Formula & Case & Functional & Remark & Result \\
\hline
S-decorated O vacancy near the interface of amorphous SiO$_2$ on amorphous InGaZnO$_4$ (interface model 2) & 0.4 angstroms inside the SiO$_2$ (amorphous) from interface 1 & r2SCAN meta-GGA & one site in one model; includes a wider rearrangement of the stack; not checked against measurements & passivation reaction energy (negative if exothermic) exchanging atoms with orthorhombic S8 (Fermi level at mid-gap of amorphous InGaZnO4) -1.51 eV; passivation reaction energy (negative if exothermic) from H$_2$S, releasing H$_2$, Fermi level at mid-gap of amorphous InGaZnO$_4$ -1.22 eV \\
regular Si-Si bond with added S near the interface of nitrided SiO2 on Si(001) & located in Si, interface 1 at a distance of 1.2 Å & HISS & one site in one model; not checked against measurements & passivation reaction energy (negative if exothermic) exchanging atoms with orthorhombic S8 (Fermi level at mid-gap of Si) -0.49 eV; passivation reaction energy (negative if exothermic) from H2S, releasing H2 (Fermi level at mid-gap of Si) 0.00 eV \\
defect complex of an oxygen vacancy and an added sulfur atom near the a-HfO$_2$/a-In$_2$O$_3$ heterointerface & 2.0 angstroms inside the HfO$_2$ (amorphous) from interface 1 & HISS & one site in one model; a lower structure may be missing; not checked against measurements & passivation reaction energy (negative if exothermic) exchanging atoms with orthorhombic S8 (Fermi level at mid-gap of amorphous In2O3) -1.90 eV; passivation reaction energy (negative if exothermic) from H$_2$S, releasing H$_2$, Fermi level at mid-gap of amorphous In$_2$O$_3$ -1.40 eV \\
Si dangling bond (backed by two Ge and one O) with added S near the interface of HfO2/SiO2 on Si0.75Ge0.25(001) strained to Si & in Si$_{0.75}$Ge$_{0.25}$, 0.4 Å from interface 4 (lower (001) face of Si$_{0.75}$Ge$_{0.25}$, against SiO$_2$) & HISS & one site in one model; the site was built around H, so may be tight; a lower structure may be missing; not checked against measurements & passivation reaction energy (negative if exothermic) exchanging atoms with orthorhombic S8 (Fermi level at mid-gap of Si0.75Ge0.25) -1.58 eV; passivation reaction energy (negative if exothermic) from H2S, releasing H2 (Fermi level at mid-gap of Si0.75Ge0.25) -1.08 eV \\